Calculated properties

crystal, space group, case, theory, remark, result
NaCl-type YbSe, -, -, PBEsol, without LO-TO splitting, highest Γ-point phonon frequency 137 cm-1
MnFeCoNi5, P4/mmm, on the lattice of MnFePtNi5, WC, -, largest atomic spin magnetic moment 3.021 Bohr magnetons
SrTiO3, Imma, -2.4% biaxial strain in the (001) plane, MACE-MPA-0 (machine-learned potential), -, elastic strain energy 15.46 meV atom⁻¹; half-trace of the in-plane stress tensor (compression negative) -8.650 GPa
MoTi4V2N7, R3m, on the lattice of ZrTi4V2N7, r2SCAN, -, average DOS within approximately ±0.4 eV of the Fermi level 0.549 states/eV per atom